Computed values

According to WC, Cs2K2OI2 (I4/mmm) has a harmonic mean of the directional hole effective masses of 3.028 m₀.
At the DFT-PBEsol level, monoclinic sodium silver gold chloride Na3Ag2AuCl6 (C2/m) (remark: doubtful) shows a harmonic mean of the directional hole effective masses of 2.130 m₀.